We ran AM05 on the (10-10) surface of Zn<sub>2</sub>Au<sub>2</sub>LaMg (P-3m1) (t<sub>film</sub> = 3.9 Å) (remark: doubtful: it includes the strain energy of another functional's geometry) and found that its specific surface energy is 1.44 J/m².
We ran r²SCAN on the (10-11) surface of Pd<sub>2</sub>V<sub>2</sub>C (R-3m) (t<sub>film</sub> = 9.8 Å) and found that its specific surface energy is 1.97 J/m².
When the (10-10) surface of YHg3 (P63/mmc) (11.3 Å film) is calculated with r²SCAN+SOC (remark: doubtful: it includes the strain energy of another functional's geometry), the specific surface energy is 0.84 J/m².
We ran r²SCAN+rVV10+SOC on the (100) surface of Cu<sub>2</sub>CaGeSe<sub>4</sub> (I-42m) (t<sub>film</sub> = 6.1 Å) (remark: doubtful: it includes the strain energy of another functional's geometry) and found that its specific surface energy is 0.74 J/m².